Simulation summary

Calculations on ordered Hf0.25Ti0.75Si (space group #11) (P21/m atomic arrangement with 40% mixed pairs) with DFT-PBEsol (remark: doubtful: it includes the strain energy of another functional's geometry) yield a configurational energy relative to the ordered P21/m structure containing 30% unlike pairs of -1.412 meV atom⁻¹.